DFT results

[r²SCAN] a-GaZnO (Ga:Zn = 5:1), Ga atom (bonded to 4 O; 2.87 Å from the defect) at an O vacancy (charge +2; the missing O was bonded to 3 Ga; nearest metals Ga at 2.1 Å, Ga at 2.6 Å, Ga at 2.7 Å, Ga at 2.9 Å and Ga at 3.8 Å) (remark: not checked against measurements; a learned potential made the glass; includes a lasting rearrangement of the glass; without the cell's charged background, about 0.2 eV higher per unit of positive charge; with the core hole its sign may differ): Ga 1s XPS binding energy shift (initial-state approximation) referenced to the mean of all Ga sites in the defect-free film = 0.73 eV, change in the atom's initial-state Ga 1s binding energy on introducing the defect = 0.12 eV
[r²SCAN] amorphous multicomponent oxide with In, Ga and Zn cations in a mole ratio of 2:3:1, Ga atom (bonded to 4 O; 3.89 Å from the defect) at an O vacancy with one H 2.6 Å away (charge -1; as H on metal; the missing O was bonded to 3 In; the metals nearest to the vacant site are In at 1.5 Å, In at 2.0 Å, In at 2.3 Å, Ga at 3.1 Å and Zn at 3.2 Å) (remark: not checked against measurements; a learned potential made the glass; metals trap two of the electrons, and in HSE06 such forms are almost never as stable as charge +1; without the cell's charged background, about 0.2 eV higher per unit of positive charge; with the core hole its sign may differ): Ga 1s XPS binding energy shift (initial-state approximation) referenced to the mean of all Ga sites in the defect-free film = -0.14 eV, change in the atom's initial-state Ga 1s binding energy on introducing the defect = 0.14 eV
[r²SCAN] amorphous Ga2O3, Ga atom (neighbours O at 1.83, 1.85, 1.86 and 1.88 Å; nearest metal Ga at 2.92 Å), defect-free, quenched sample 5 (remark: not checked against measurements; a learned potential made the glass): Ga 1s XPS binding energy shift (initial-state approximation) referenced to the mean of all Ga sites in the defect-free film = 0.39 eV